Simulation summary

Q: What does DD-PBE0 on HSE06 geometries give for the Ti_Hf defect in monoclinic hafnium oxide (P21/c) (charge -1, spin 1/2, about C1 symmetry, nucleus: Hf with 7 O at 2.04 to 2.29 Å, 3.22 Å from the atom with the most spin) (remark: hardly checked against measurements for such a metal; the isotropic part lacks core polarization)?
A: The ¹⁷⁷Hf Fermi contact hyperfine interaction is 4.15 MHz and the b(¹⁷⁷Hf) in A∥ = a + 2b is 0.18 MHz.

Task: estimate the DFT-LDA result for Sr-doped tetragonal (P42/nmc) ZrO2 with Sr on 3.12% of cation sites and compensating vacancies on 1.56% of O sites (clamped to the polar phase's (111) plane at -3% biaxial strain, in its own lowest orientation, one quasi-random Zr31SrO63 cell) (remark: the same calculation in r2SCAN+rVV10 missed its lab check; the tetragonal cell is distorted, and is tetragonal only on average; linear only in small fields).
Answer: εr^S (static, mean) 41.8, static κ normal to the film at fixed strain, fourfold axis about 55° off the film normal 58.2, ε_min^S (static, smallest principal value) 19.0, intermediate principal static dielectric constant at constant strain 30.5 and maximum principal static dielectric constant, strain-clamped 75.8

Q: What does RPBE//rev-vdW-DF2 give for the conversion of MoO2Cl2(g) + 5 SiH4(g) into MoSi2(s) + SiCl2(g) + 2 SiO(g) + 10 H2(g) (remark: this method missed its lab check, putting depositions too far uphill)?
A: The reaction energy without zero-point or thermal corrections is 1.98 eV, the free energy change of the reaction at 200 °C, 1 bar of each gas is -2.28 eV, the free energy change of the reaction at 300 °C, 1 bar of each gas is -3.08 eV and the free energy change of the reaction at 400 °C, 1 bar of each gas is -3.90 eV.

Q: What does scalar-relativistic Hartree-Fock give for the B + Pd system (two neutral atoms in free space) (lowest electronic state found, relative to the separate atoms) (remark: not checked against measurements)?
A: The energy relative to the separated atoms at R = 0.4 Å is 903.1 eV, the energy relative to the separated atoms at R = 0.45 Å is 654.4 eV, the energy relative to the separated atoms at R = 0.5 Å is 487.0 eV, the energy relative to the separated atoms at R = 0.6 Å is 283.2 eV, the energy relative to the separated atoms at R = 0.7 Å is 165.7 eV and the energy relative to the separated atoms at R = 0.8 Å is 93.66 eV.

Q: What does rev-vdW-DF2 give for the reaction CH3C(CH2)(O)C(CH)CH2* → CH3C(CH)(O)C(CH)CH2* + H* on Ru(10-11) (remark: not checked against measurements)?
A: The energy change of the surface reaction, each species adsorbed on its own is 0.00 eV.

Task: estimate the LC-ωPBE-D3(BJ)/SMD//B3LYP-D4 with no outer waters result for the aqueous equilibrium [VOF2(HF)(H2O)2]⁺ + HF ⇌ [VOF2(HF)2(H2O)]⁺ + H2O (remark: not checked against measurements, and ωB97M-V/SMD's mean absolute error on binding constants is 8.1 log units).
Answer: log10 equilibrium constant (25 °C) -11.1

Task: estimate the ωB97M-V/SMD//B3LYP-D4 result for Al–Sb bond cleavage in Al(OH)2(H2O)-SbH2 (a cluster model of AlSb) by OH⁻ in aqueous solution (3 further explicit waters, etchant at 1 mol/L, hydrolysis) (remark: this method missed its lab check; includes the metal's uptake of water; the metal may hold too few waters).
Answer: ΔE_elec of the reactant complex vs. separated reactants -145.9 kJ mol⁻¹, electronic energy of the first transition state relative to the separated reactants (Al-Sb breaks) -140.3 kJ/mol, electronic energy of the intermediate relative to the separated reactants (with the bond broken and no new group other than water on the metal) -149.7 kJ/mol, Eel(TS2, H transfer) − Eel(separated reactants) -125.7 kJ mol⁻¹ and ΔE_elec of the product complex vs. separated reactants -196.9 kJ mol⁻¹

Q: What does HSE06 ΔSCF on r²SCAN+rVV10 geometries give for a Si atom (bonded to 3 H and N) of intact adsorbed SiH3(NMe2) on bare Si(100) p(2×2) surface with tilted dimers (coverage 0.85 per nm²) (remark: not checked against measurements; at best metastable, as a reacted form is lower)?
A: The core-level Si 2p3/2 binding-energy shift (relative to Si bonded to 3 H and N in gaseous SiH3(NMe2)) is -0.40 eV.